Simulation summary

Compound, Space group, System, Method, Remark, Result
hexagonal Hf₆CoSe₂, P6̄2m, -, PBEsol+DMFT, -, largest lasting moment of a d shell in the paramagnet 0.100 μB; largest instantaneous moment of a d shell 1.439 μB; mass enhancement of the quasiparticles 1.044
monoclinic KO₂I, C2/c, -, MACE-MPA-0 (machine-learned potential), -, formation energy -1.0 eV/atom
monoclinic ordered Hf₀.₂₅Ti₀.₇₅O₂, Cm, -, PBEsol, -, volume 12 Å³/atom
hexagonal Sb₃Te₃O, P6₃/m, at the lattice parameters of Sb₃Se₃O, SG4, doubtful, density of states within about 0.4 eV of the Fermi level 0.368 states/eV per atom
cubic antiperovskite Ca₃SnO, -, pressurized to 0.5 GPa, HSE06, -, theoretical band gap 0.4 eV
rhombohedral KAgC₂N₂, R3̄m, under uniaxial strain of -1% in the [11̄00] direction, TASK, doubtful, mean electron effective mass 1.00 m_e
orthorhombic Sc₄SiSe₂S, Cmmm, -, HSE06, doubtful: it includes the strain energy of another functional's geometry, energy relative to the I4/mmm order 16.69 meV/atom
trigonal Mg₆SSeTe₄, P3m1, shear strain of +3.38% between the [0001] and [112̄0] directions, HSE06, -, mean distance to the nearest neighbour 2.653 Å; shortest distance from Se to its first shell of neighbours 2.563 Å; longest distance from Se to its first shell of neighbours 2.646 Å
tetragonal Hf₂VSi₂, P4/mbm, -, SCAN, -, density of states within about 0.2 eV of the Fermi level 0.462 states/eV per atom
Mo4RhPt, F-43m, -, LDA, -, density of states within about 0.2 eV of the Fermi level 0.799 states/eV per atom
tetragonal Fe₇Co₃PdNi₃, P4mm, -, HISS, -, net magnetic moment 2.1 μB/atom
tetragonal HgSnBi₂, P4₂/mmc, -, r2SCAN, -, density 10.61 g/cm³; mean distance to the nearest neighbour 3.347 Å; lattice constant a 7.311 Å; lattice constant c 8.636 Å